Calculated properties

| compound | system | theory | remark | initial-state part of the W 4f7/2 shift (relative to W bonded to 6 F in gaseous WF6) [eV] |
|---|---|---|---|---|
| hydroxyl-terminated hexagonal La2O3(0001) with a surface OH density of 10.0 nm⁻² | W atom (in F5W; bonded to 5 F, and to 2 O of the surface) of the adsorbed product of the step O-H* + WF6 → O-WF5* + HF, coverage 0.83 × 10¹⁴ cm⁻² | r2SCAN ΔSCF on r2SCAN+rVV10 geometries | not checked against measurements; one of several forms of this termination; the surface is metastable, as it has a lower form; the product may have lower forms; less sure for a transition metal in a compound | -4.25 |